PBEsol predicts that FeCo4 in I4/mmm (+1% uniaxial strain along [100]) has a D(E) averaged from about 0.2 eV below to about 0.2 eV above EF of 0.976 states/eV per atom, a spin polarisation near the Fermi level of -60.09 %, a maximum site-projected spin moment of 2.447 Bohr magnetons, an E_strain of 0.972 meV atom⁻¹ and an applied uniaxial stress (σ > 0 for tension) of 2.808 GPa. PBE predicts that GaMnPt₂ in Fm3̄m has a D(E) averaged from about 0.2 eV below to about 0.2 eV above EF of 0.515 states/eV per atom, a mean Fermi velocity ⟨vF⟩ of 6.303 10⁵ m/s, a spin polarisation near the Fermi level of -16.92 % and a maximum site-projected spin moment of 3.768 Bohr magnetons. AM05 predicts that HfTiCN in R3m (uniaxial [0001] strain of -1.5%) has a D(E) averaged from about 0.2 eV below to about 0.2 eV above EF of 0.291 states/eV per atom and a mean Fermi velocity ⟨vF⟩ of 6.704 10⁵ m/s. WC gives Cd₂AsCl in R3̄m (under 2 GPa) a D(E) averaged from about 0.2 eV below to about 0.2 eV above EF of 0.208 states/eV per atom and a mean Fermi velocity ⟨vF⟩ of 5.894 10⁵ m/s. GFN1-xTB (tight binding) gives ZrPtSe4 in P-3m1 (+0.8% biaxial strain in the (0001) plane) (remark: doubtful: it relaxed to a cell whose proportions differ from the given one's by over 8%) a D(E) averaged from about 0.2 eV below to about 0.2 eV above EF of 0.385 states/eV per atom, an E_strain of 1.032 meV atom⁻¹ and a direction-averaged in-plane stress σip (positive for tension) of 0.851 GPa. PBE gives WTiN₂ in P6̄m2 (+1% (0001) biaxial strain) (remark: doubtful: the average over energy may be far from the value at the Fermi level itself, and can even change the other way) a D(E) averaged from about 0.2 eV below to about 0.2 eV above EF of 0.440 states/eV per atom. PBEsol predicts that cubic perovskite cadmium metatitanate in Pm3̄m has a D(E) averaged from about 0.2 eV below to about 0.2 eV above EF of 0.017 states/eV per atom. PBE gives ZnPtTaZr in P4mm a D(E) averaged from about 0.2 eV below to about 0.2 eV above EF of 0.954 states/eV per atom and a mean Fermi velocity ⟨vF⟩ of 3.695 10⁵ m/s. PBEsol predicts that BiFeLaKO₆ in F4̄3m (in the KLaFeNbO₆ lattice) has a D(E) averaged from about 0.2 eV below to about 0.2 eV above EF of 0.537 states/eV per atom, a spin polarisation near the Fermi level of -86.06 % and a maximum site-projected spin moment of 2.057 Bohr magnetons. PBE predicts that SnPbNb₆ in Pm3̄ has a D(E) averaged from about 0.2 eV below to about 0.2 eV above EF of 1.380 states/eV per atom. PBEsol gives PdPtSi₂ in Pmn2₁ (under 12 GPa) a D(E) averaged from about 0.2 eV below to about 0.2 eV above EF of 0.226 states/eV per atom. r2SCAN gives W3Ta in P2/m (on the lattice of W3Mo) a D(E) averaged from about 0.2 eV below to about 0.2 eV above EF of 0.317 states/eV per atom and a mean Fermi velocity ⟨vF⟩ of 8.015 10⁵ m/s. PBE predicts that Ag₃Rh₃Sb₂ in P4mm has a D(E) averaged from about 0.2 eV below to about 0.2 eV above EF of 0.571 states/eV per atom. r2SCAN predicts that ordered Si₀.₅Ge₀.₅ in P6₃/mmc has a D(E) averaged from about 0.2 eV below to about 0.2 eV above EF of 0.337 states/eV per atom and a ΔE (vs. Imm2 phase) of 457.5 meV atom⁻¹. optB88-vdW predicts that NiCoSi₄ in P4/mmm has a D(E) averaged from about 0.2 eV below to about 0.2 eV above EF of 0.208 states/eV per atom. PBE predicts that SnMoS₄ in Cmmm (under 3 GPa) has a D(E) averaged from about 0.2 eV below to about 0.2 eV above EF of 0.556 states/eV per atom. LDA predicts that NbSiCSn in R3m has a D(E) averaged from about 0.2 eV below to about 0.2 eV above EF of 0.685 states/eV per atom. PBE gives NbTaTiC₃ in I4mm a D(E) averaged from about 0.2 eV below to about 0.2 eV above EF of 0.334 states/eV per atom. LAK gives Ta₂S₅ in I4/mmm (under 3 GPa) a D(E) averaged from about 0.2 eV below to about 0.2 eV above EF of 0.384 states/eV per atom. rev-vdW-DF2 gives RePdTe₄ in P3̄m1 a D(E) averaged from about 0.2 eV below to about 0.2 eV above EF of 0.901 states/eV per atom. revPBE gives AuFe₃ in Pm3̄m a D(E) averaged from about 0.2 eV below to about 0.2 eV above EF of 1.079 states/eV per atom, a spin polarisation near the Fermi level of -71.86 % and a maximum site-projected spin moment of 2.730 Bohr magnetons. PBEsol predicts that RuZrSi in P6̄2m (under +4.5% shear between [11̄00] and [112̄0]) has a D(E) averaged from about 0.2 eV below to about 0.2 eV above EF of 0.450 states/eV per atom, an E_strain of 11.49 meV atom⁻¹ and a shear stress τ of 5.169 GPa. As measured, Fe (α, Im-3m) has a Young's modulus of 200 GPa. As measured, Fe (α, bcc, Im-3m) has a shear modulus of 84 GPa. r2SCAN predicts that Fe (elemental iron) in Fm3̄m (remark: doubtful) has a D(E) averaged from about 0.2 eV below to about 0.2 eV above EF of 1.594 states/eV per atom, a mean Fermi velocity ⟨vF⟩ of 3.793 10⁵ m/s, a Hill-averaged shear modulus GH of 184.3 GPa, an isotropic Young's modulus in the Voigt–Reuss–Hill (VRH) scheme of 462.7 GPa, an elastic constant C11 of 455.7 GPa and an elastic constant C12 of 245.3 GPa. AM05 gives Hf₂TiSi₆ in C222 (in the TiTa₂Si₆ lattice) a D(E) averaged from about 0.2 eV below to about 0.2 eV above EF of 0.363 states/eV per atom. vdW-DF predicts that ScB₃N₄ in Pmm2 has a D(E) averaged from about 0.2 eV below to about 0.2 eV above EF of 0.164 states/eV per atom. r²SCAN+rVV10 gives ZrTiSiGe in Pm (at 9 GPa) a D(E) averaged from about 0.2 eV below to about 0.2 eV above EF of 0.229 states/eV per atom. PBEsol gives VSnS₂Se₂ in P6̄m2 a D(E) averaged from about 0.2 eV below to about 0.2 eV above EF of 0.582 states/eV per atom. PBEsol gives WC-type niobium(III) nitride (+2.25% (0001) biaxial strain) a D(E) averaged from about 0.2 eV below to about 0.2 eV above EF of 0.137 states/eV per atom, an E_strain of 24.38 meV atom⁻¹ and a direction-averaged in-plane stress σip (positive for tension) of 15.89 GPa. LDA gives corundum-type dititanium trioxide in R3̄c (+2% (101̄0) biaxial strain) (remark: doubtful) a D(E) averaged from about 0.2 eV below to about 0.2 eV above EF of 0.487 states/eV per atom. PBEsol predicts that Mo₃ZrN₄ in C2/m has a D(E) averaged from about 0.2 eV below to about 0.2 eV above EF of 0.510 states/eV per atom. AM05 predicts that ThCr2Si2-type Co₂BaAs₂ has a D(E) averaged from about 0.2 eV below to about 0.2 eV above EF of 0.741 states/eV per atom, a spin polarisation near the Fermi level of 19.07 % and a maximum site-projected spin moment of 0.495 Bohr magnetons. PBEsol gives SnSiGe2 in R3m a D(E) averaged from about 0.2 eV below to about 0.2 eV above EF of 0.058 states/eV per atom.